Computed values

Ni2IrTe4 (space group C2/m) was studied in DFT (r2SCAN), where its mean Bader basin volume (Ni) equals 12.6 Å³, its mean Bader basin volume (Ir) equals 19.6 Å³ and its mean Bader basin volume (Te) equals 25.7 Å³.
LaMgPt2Al (space group I-4m2) was studied in DFT (r2SCAN), where its calculated band gap with spin-orbit coupling equals 0.00 eV.
Within r2SCAN shifted to the HSE06 gap, LiBePO4 (space group I-4) is found to have an onset of direct absorption at 1 per μm of 9.22 eV, a calculated onset above band gap of 0.59 eV, an onset of direct absorption at 10 per μm of 9.97 eV, a direct absorption at 589 nm of 0.00 per μm and an efficiency of an ideal solar cell 0.5 μm thick by direct absorption of 0.0 %.
ZrCu2Ga2 (space group I4/mmm) was studied in DFT (r2SCAN), where its plasma frequency equals 5.63 eV, its rms Fermi velocity equals 7.18 ×10⁵ m/s, its resistivity times mean free path equals 11.5 ×10⁻¹⁶ Ω m², its lowest plasma frequency equals 5.27 eV, its highest plasma frequency equals 6.29 eV and its resistivity times mean free path along best axis equals 8.72 ×10⁻¹⁶ Ω m².